clean Ir(111) surface, band of the rock of CH3 bonded to C (mixed with the twist of CH2 bonded to C and Ir; the lower in wavenumber of 2 such; 2 modes per cell) at the reacting site before the step Et* + H* → C2H6 (earlier: C2H6 dissociates at a bond to H), simulation cell of 1.0 nm² by rev-vdW-DF2 (remark: not checked against measurements) => IR intensity per cell from the dynamic dipole normal to the surface 3.2 km/mol